DFT results

crystal	symmetry	case	theory	remark	result
Sr2N	R-3m	-	WC	-	N(E) within ~0.2 eV of EF 0.291 states/eV per atom; average Fermi velocity 5.116 10⁵ m/s
titanium molybdenum selenide TiMo₂Se₆	-	freestanding sheet	PBE	-	N(E) within ~0.2 eV of EF 0.292 states/eV per atom
half-Heusler MgCuBi	F-43m	+1.5% biaxial strain in the (110) plane	revPBE	-	N(E) within ~0.2 eV of EF 0.200 states/eV per atom; average Fermi velocity 7.516 10⁵ m/s
Al-Cu compound AlCu	#187	-	BLYP	-	N(E) within ~0.2 eV of EF 0.274 states/eV per atom; average Fermi velocity 8.648 10⁵ m/s
α-wolfram	-	ε_biax = -1.5% in the (001) plane	rVV10	-	N(E) within ~0.2 eV of EF 0.450 states/eV per atom; average Fermi velocity 7.979 10⁵ m/s; strain energy Es 12.11 meV per atom; average in-plane stress (σxx + σyy)/2 (tensile > 0) -8.309 GPa
hexagonal close-packed elemental tin	-	-	PBEsol	-	N(E) within ~0.2 eV of EF 0.499 states/eV per atom; average Fermi velocity 12.88 10⁵ m/s; ΔE vs. the cubic diamond phase 3.82 meV per atom
lanthanum antimonide La₂Sb	#139	-	r2SCAN	-	N(E) within ~0.2 eV of EF 1.217 states/eV per atom; Voigt–Reuss–Hill shear modulus 32.25 GPa; Young's modulus E in the Hill approximation 80.75 GPa; c11 87.96 GPa; c12 33.10 GPa; c13 34.45 GPa
RuCo5	Amm2	-	PBE	-	N(E) within ~0.2 eV of EF 1.118 states/eV per atom; spin polarisation in the vicinity of the Fermi level -14.92 %; maximum local spin moment 1.673 μ_B
Au-In compound AuIn₂	#139	-	PBE	-	N(E) within ~0.2 eV of EF 0.399 states/eV per atom; average Fermi velocity 11.91 10⁵ m/s
ZrNbO4	P4/mmm	-	PBE	-	N(E) within ~0.2 eV of EF 0.726 states/eV per atom
TaNbMo3	R3m	-	PBE	-	N(E) within ~0.2 eV of EF 0.530 states/eV per atom
Sr-Cd-Al-Bi compound Sr₂CdAlBi₄	#119	fixed Sr₂CdInBi₄ cell	LAK	-	N(E) within ~0.2 eV of EF 0.256 states/eV per atom
Fe2PtNi	P2/m	+1.5% uniaxial strain along [010]	WC	-	N(E) within ~0.2 eV of EF 0.933 states/eV per atom; spin polarisation in the vicinity of the Fermi level -62.83 %; maximum local spin moment 2.877 μ_B
Cu₂PF	#115	-	LDA+SOC	-	N(E) within ~0.2 eV of EF 0.252 states/eV per atom; average Fermi velocity 6.629 10⁵ m/s
HfSnS4	Cmmm	+2% biaxial strain in the (001) plane	LDA	doubtful	N(E) within ~0.2 eV of EF 0.101 states/eV per atom
B2 CuSc	Pm-3m	-	PBEsol	-	N(E) within ~0.2 eV of EF 0.656 states/eV per atom; average Fermi velocity 4.993 10⁵ m/s
Li-Au-Ga compound Li₂AuGa	#216	-	PBE	-	N(E) within ~0.2 eV of EF 0.304 states/eV per atom; average Fermi velocity 10.19 10⁵ m/s; intraband plasma frequency ωp (isotropic average) 7.487 eV; direction-averaged ρλ 9.259 10⁻¹⁶ Ω m²
indium aluminum oxide InAlO₃	#221	-	revTPSS	-	N(E) within ~0.2 eV of EF 0.221 states/eV per atom
LiAgB₂C₂	#164	-	PBE	-	N(E) within ~0.2 eV of EF 0.038 states/eV per atom
Rh-Co compound RhCo₃	#25	-1.5% axial strain in the [001] direction	PBE	-	N(E) within ~0.2 eV of EF 1.057 states/eV per atom; average Fermi velocity 2.879 10⁵ m/s; spin polarisation in the vicinity of the Fermi level -37.96 %; maximum local spin moment 1.788 μ_B; strain energy Es 2.402 meV per atom; uniaxial tensile stress (negative in compression) -4.232 GPa
lanthanum diiodide	-	freestanding sheet, both in-plane lattice constants changed by +0.8%	PBE	-	N(E) within ~0.2 eV of EF 0.399 states/eV per atom
titanium tantalum niobium nitride TiTa₂Nb₂N₅	#12	-	PBE	-	N(E) within ~0.2 eV of EF 0.362 states/eV per atom
YAgO2	P-6m2	started as P3m1	PBE	doubtful	N(E) within ~0.2 eV of EF 0.112 states/eV per atom
hexagonal ferrous selenide	-	-	PW91	-	N(E) within ~0.2 eV of EF 1.115 states/eV per atom; spin polarisation in the vicinity of the Fermi level -40.97 %; maximum local spin moment 2.287 μ_B